DFT results

DFT-r2SCAN run on hafnium oxide [Pca21], C_O defect, on the O site with 4 Hf neighbours at a mean 2.18 Å, net spin 1 μB at charge +3 and 0 μB at charge +2 (remark: it has rearranged away from the named sites) finished: mass-weighted displacement ΔQ between charge states +3 and +2 = 2.93 amu^½ Å, max. atomic displacement, +3/+2 = 0.17 Å
DFT-HSE06 run on zinc blende silicon carbide, F_C defect, net spin 1 μB at charge +2 and 0 μB at charge +1 finished: mass-weighted displacement ΔQ between charge states +2 and +1 = 4.38 amu^½ Å, max. atomic displacement, +2/+1 = 0.71 Å
DFT-HSE06 run on α-Al2O3 [R-3c], Ta on Al's site, net spin 1 μB at charge -3 and 0 μB at charge -4, in a metastable form at charge -3 (remark: one charge is never the lowest (negative U); an unsure charge correction) finished: mass-weighted displacement ΔQ between charge states -3 and -4 = 1.95 amu^½ Å, max. atomic displacement, -3/-4 = 0.22 Å